Computed values

At the DFT-r2SCAN level, one excess Zn atom in CoSi2 (cobalt silicide) (No. 225) (kick-out configuration on an Co site) (remark: not checked against measurements) shows a formation energy relative to that of Zn's most stable site (extreme Co-rich limit, where a native defect costs no energy) of 0.48 eV, a formation energy relative to that of Zn's most stable site (extreme Si-rich limit, where a native defect costs no energy) of 1.07 eV and a formation energy relative to that of Zn's most stable site (chemical potentials midway between their two extremes) of 0.60 eV.